r2SCAN predicts that a (10-10)-oriented AuScSi surface in P-6m2 (a half-occupied layer of Sc termination above Au) has a work function of 2.77 eV.
r2SCAN gives a (110)-oriented C15 Cu<sub>2</sub>Mg surface (a half-occupied layer of Cu termination above MgCu) a work function of 4.00 eV.
r2SCAN predicts that a (011)-oriented Al<sub>3</sub>RhYLa<sub>2</sub>Si<sub>2</sub> surface in Amm2 (Si termination above La) has a work function of 3.18 eV.
r2SCAN predicts that a (001)-oriented In<sub>3</sub>Ca<sub>8</sub> surface in P-1 (a half-occupied layer of Ca termination above Ca) has a work function of 2.40 eV.
r2SCAN predicts that the (0001) surface of GdNiP in P63/mmc (ending in Gd over NiP) has a work function of 3.43 eV.
r2SCAN predicts that a (011)-oriented Mo<sub>3</sub>TaB<sub>2</sub>C<sub>2</sub> surface in Amm2 (B termination above B and Mo) has a work function of 4.55 eV.
r2SCAN gives a (0001)-oriented Sc<sub>7</sub>P<sub>3</sub> surface in P6<sub>3</sub>mc (a half-occupied layer of Sc termination above 3 P) a work function of 2.91 eV.
r2SCAN gives a (011)-oriented IrInSr<sub>2</sub>O<sub>6</sub> double perovskite surface (2 In termination above O) a work function of 4.71 eV.
r2SCAN predicts that a (0001)-oriented CaCu5-type Co<sub>5</sub>La surface (3 Co termination above LaCo<sub>2</sub>) has a work function of 4.30 eV.
r2SCAN gives a (010)-oriented AlZr<sub>3</sub>N surface in Cmcm (a half-occupied layer of Al termination above 2 Zr) a work function of 3.81 eV.
r2SCAN gives a (112)-oriented In<sub>4</sub>IrLa surface in Cmcm (In termination above Ir) a work function of 3.95 eV.
r2SCAN gives a (110)-oriented γ-MnP<sub>4</sub> surface (P termination above P and MnP) a work function of 5.09 eV.